We ran r²SCAN ΔSCF on the (F_i–H_i) defect complex in Ge (at the measured lattice, charge 0, atom: Ge with 4 Ge at 2.43 to 2.45 Å, 4.9 Å from the defect) (remark: such values missed their lab check; one k-point can split like atoms by about 0.3 eV) and found that its EB(Ge 2p) − EB(Ge 2p, perfect crystal) is -0.12 eV, its initial-state component of the germanium 2p XPS chemical shift, referenced to the defect-free host is -0.11 eV and its core-hole screening component of the germanium 2p XPS chemical shift vs. the defect-free crystal is -0.01 eV.